Calculated properties

Crystal & Case & Method & Remark & log10 of the [010]-direction defect diffusion coefficient in cm²/s at 300 °C & Decimal logarithm of the thickness-weighted surface mass diffusivity δD in cm³/s at 100 °C, [010] direction, in the stoichiometric crystal & Decimal logarithm of the thickness-weighted surface mass diffusivity δD in cm³/s at 300 °C, [010] direction, in the stoichiometric crystal & Decimal logarithm of the thickness-weighted surface mass diffusivity δD in cm³/s at 400 °C, [010] direction, in the stoichiometric crystal \\
\hline
the Mo vacancy on Si-terminated C11b MoSi2(101) & ideal cut, lowest-energy termination & r2SCAN + transition-state theory with r2SCAN vibrations & this method missed its lab check on pure metals' adatoms; its lowest form is Si vacancy plus Si on Mo's site; a lower path may exist; may depend on the cell's size; may not be converged with the cell's size; uses lower magnetic states in which it wasn't relaxed; this ideal face wouldn't be stable in equilibrium & -24.3 & -51.6 & -36.5 & -32.3 \\